We ran hybrid DFT (HSE06) on a neutral missing Ni atom (site 3 of 4) in tetragonal Ni₉Sn₂Sb (space group #139) (48-atom supercell) and found that its density of states within about 0.4 eV of the Fermi level is 0.430 states/eV per atom.
We ran hybrid DFT (HSE06) on tetragonal HfZr₂TiSi₄O₁₆ (space group #115) and found that its formation energy is -3.24 eV per atom.
We ran DFT (r2SCAN) on orthorhombic Fe₄GaAl₃ (space group #47) (remark: doubtful) and found that its density of states within about 0.4 eV of the Fermi level is 0.762 states/eV per atom, its spin polarisation near the Fermi level is -30.84 % and its largest spin moment on one atom is 1.707 μB.
When a Sb-for-Ge substitution in cubic Zr₄Ni₇Ge₆ (space group #229) (1 in every 12 substituted) is calculated with DFT (r2SCAN), the density of states within about 0.4 eV of the Fermi level is 0.752 states/eV per atom.
When monoclinic La₂Ti₂O₇ (space group #12) is calculated with r2SCAN+rVV10 (remark: doubtful), the hole mass (harmonic mean over directions) is 1.560 m_e.
When Y6FeSn2 (space group P-62m) is calculated with DFT (PBEsol), the transverse speed of sound in a polycrystal is 2.355 km/s and the elastic Debye temperature is 262.4 K.
When monoclinic NiPtBi₂O₈ (space group #10) is calculated with OFR2, the density of states within about 0.4 eV of the Fermi level is 0.244 states/eV per atom, the spin polarisation near the Fermi level is -1.95 % and the largest spin moment on one atom is 1.352 μB.
When a neutral O vacancy in Mg2Sc6CO (space group Fm-3m) (40-atom cell, from the pure elements) is calculated with optB88-vdW (remark: doubtful: it includes the strain energy of another functional's geometry), the formation energy is 7.03 eV.